Computed values

trigonal Sn3Ge2Si3 in P3m1, neutral Si-site vacancy (site 3 of 3), supercell of 32 atoms by HSE → calculated highest occupied to lowest unoccupied eigenvalue gap 0.000 eV
beta-NaFeO2-type zinc germanium nitride, vanadium substitutional on Ge, 1/8 substitution by HSE → calculated highest occupied to lowest unoccupied eigenvalue gap 2.516 eV, total spin magnetic moment of the cell 1 Bohr magnetons, maximum atom-resolved spin moment 0.977 Bohr magnetons
trigonal Bi2SbSe3 in P-3m1, Sn substitutional on Bi (site 2 of 2), 1/12 substitution by BEEF-vdW → calculated highest occupied to lowest unoccupied eigenvalue gap 0.000 eV
SnGeSeTe in P3m1, neutral Te vacancy (site 1 of 3), 48-atom cell by HSE → calculated highest occupied to lowest unoccupied eigenvalue gap 0.136 eV
ε-indium monoselenide, Cd substitutional on In (site 2 of 2), 1/16 substitution by LDA → calculated highest occupied to lowest unoccupied eigenvalue gap 0.000 eV
Ag2ZnSnS2Te2 in Fmm2, neutral Ne interstitial, 32-atom cell by r2SCAN+rVV10 → calculated highest occupied to lowest unoccupied eigenvalue gap 0.000 eV
monoclinic FeZrBr6 in C2/m by DD-r2SCANH → calculated highest occupied to lowest unoccupied eigenvalue gap 3.705 eV, maximum atom-resolved spin moment 3.721 Bohr magnetons
CsCdCl2Br in P4/mmm, S substituting for Cl, 1 in 12 by HSE → calculated highest occupied to lowest unoccupied eigenvalue gap 1.958 eV, total spin magnetic moment of the cell 1 Bohr magnetons, maximum atom-resolved spin moment 0.718 Bohr magnetons
AgAuS2 in P-1 by r²SCAN → calculated highest occupied to lowest unoccupied eigenvalue gap 0.052 eV
chalcopyrite zinc tin antimonide, C substitutional on Sb, 1/16 substitution by PBEsol+D3(BJ) → calculated highest occupied to lowest unoccupied eigenvalue gap 0.000 eV
InAl2As2Sb in P3m1, neutral Sb vacancy (next to 4 In), 48-atom cell by HSEsol → calculated highest occupied to lowest unoccupied eigenvalue gap 0.000 eV
Sr5Ca in Pmmn, Ba substituting for Ca, 1 in 4 by BLYP → calculated highest occupied to lowest unoccupied eigenvalue gap 0.000 eV